First-principles data

compound  space group  case  functional  remark  result
Na2Ba4C12H7  P-6m2  -  r²SCAN+rVV10  -  elongation of the crystal's equilibrium form 1; flatness of the Wulff polyhedron 3.75; relative area of the most exposed facet family in the Wulff construction 60 %; mean surface energy of the equilibrium morphology 0.75 J/m²; formation energy of a 5-nanometer particle -0.168 eV/atom; degree of sphericity of the equilibrium crystal habit 0.71
SF6  P-3m1  (30-32) slab  r²SCAN+rVV10  -  surface energy per unit area 0.11 J/m²
Li8PbCd4Sn3Te16  P-4m2  interstitial Ag atom (Ag_i)  r²SCAN+rVV10  -  lattice volume expansion due to a single silver interstitial 20.4 Å3; ΔM_tot of the cell on adding one Ag atom 0.87 μB
Mg8TiHg6Zn  Pmm2  -  r2SCAN meta-GGA  -  formation enthalpy -0.15 eV/atom
wurtzite CuI  P63mc  (10-11) surface  r2SCAN meta-GGA  may be polar  surface energy per unit area 0.17 J/m²
Sc6Hf2N7  P-3m1  -  GGA-PBEsol  -  net spin moment 0.00 μ_B/atom
Cu4MgBeSi2Te8  P-4  -  r²SCAN+rVV10  -  bulk modulus K 58 GPa
Hf3SnO2(AsO4)4  Cm  -  r2SCAN meta-GGA  -  atomic volume 13.8 Å3/atom
KSb(PO4)2  R-3  -  r2SCAN meta-GGA  -  formation enthalpy -2.17 eV/atom
Ba3IrTe5  P6_3/mcm  -  r2SCAN meta-GGA  -  ρ 6.65 g/cm3; energy relative to competing phases 197 meV atom⁻¹; E_coh 4.06 eV/atom; D(EF) 0.07 per eV per atom
InS2  P-3m1  -  optB86b-vdW  -  formation enthalpy -0.28 eV/atom
CsTa4Ni20Cu4Te4  P4/mmm  -  r²SCAN+rVV10  -  atomic volume 15.7 Å3/atom
CsMg4B3N6  P-1  element: Cs  r²SCAN, harmonic  -  one-dimensional root-mean-square displacement of cesium at 298 K from r2SCAN 0.173 Å
Zr4ON  I4_1md  (1 1 2) slab  r2SCAN meta-GGA  -  surface energy per unit area 1.97 J/m²
Li12Ag12Cu10Se3I32  P3  -  r²SCAN+rVV10  -  atomic volume 31.0 Å3/atom
(H3O)8Sn3(XeCl4)Cl20·32H2O  P-1  spin-unpolarized  r²SCAN+rVV10  -  formation enthalpy -1.03 eV/atom
Cu3FeS4  I-42m  -  HSE06 hybrid DFT  -  theoretical Eg 0.00 eV
Be2TeS  Pna2_1  -  r²SCAN+rVV10  -  atomic volume 18.1 Å3/atom
ZnBeSi2N4  Pc  (0 1 0) slab  r2SCAN meta-GGA  -  surface energy per unit area 2.26 J/m²
In3AlSe4  I-42m  -  r²SCAN+rVV10  -  atomic volume 26.5 Å3/atom
CoGa3(BO3)4  R32  -  r2SCAN meta-GGA  -  net spin moment 0.00 μ_B/atom
Ti2TaV3C4  R-3m  -  r2SCAN meta-GGA  -  modulus of rigidity (G) 151 GPa; Young's modulus E 375 GPa
CsNi25Sn5Te10  P4/m  -  r²SCAN+rVV10  the magnetic order is undecided  net spin moment 0.06 μ_B/atom
BaSc2Te4  Pnma  -  r²SCAN+rVV10  -  modulus of rigidity (G) 27 GPa; Young's modulus E 68 GPa
CaAg2GeS4  I-42m  -  HSE06 hybrid DFT  -  theoretical Eg 2.44 eV
Ta6FeIr  Pm-3  (111) surface  r2SCAN meta-GGA  on (111), next to Ta, at a higher saddle than the lowest, with the bond at 1.44 Å  r2SCAN saddle-point energy for CH4 dissociation 0.28 eV
Hg8GaGe2AsTe16  P-4  -  r²SCAN+rVV10  -  net spin moment 0.00 μ_B/atom
Sr2La2Sc6Ru2Sn4N  P4/mmm  -  r2SCAN meta-GGA  the magnetic order is undecided  largest atom-resolved magnetic moment 0.06 μB; μ_0M_s 0.01 T; absolute spin polarisation at the Fermi level 16 %
ThPt12  Immm  -  r2SCAN meta-GGA  -  ρ 19.23 g/cm3; energy relative to competing phases 57 meV atom⁻¹; E_coh 6.04 eV/atom; D(EF) 0.87 per eV per atom
Sm4Cd2PdPtO12  P21/c  -  r2SCAN meta-GGA  -  formation enthalpy -2.34 eV/atom
Zr28Ti8CoIn8Pb8C20Bi3  Cm  -  r2SCAN meta-GGA  the magnetic order is undecided  net spin moment 0.01 μ_B/atom
Sr2ScV2O9  Pm  -  r²SCAN+U  -  ρ 3.90 g/cm3